Computed values

Compound & Symmetry & Case & Theory & Remark & Surface formation energy [J m-2] \\
\hline
As2 Ba1 Ca1 Zn1 & #36 & (110) facet, 8.4 Å film & HSEsol & doubtful: it includes the strain energy of another functional's geometry & 0.92 \\
La1 Ni4 Y2 Zn2 & #12 & (010) facet, 6.2 Å film & vdW-DF3-opt1 & doubtful: it includes the strain energy of another functional's geometry & 1.54 \\